Computed values

Task: estimate the HSE06 on r2SCAN geometries result for an O atom (bonded to 1 In and 2 Ga at 1.85 to 2.06 Å) in amorphous InGaZnO4 (a-InGaZnO4) (pristine, quenched model 4) (remark: such values missed their lab check; a learned potential made the glass).
Answer: quadrupole coupling C_Q of ¹⁷O 2.95 MHz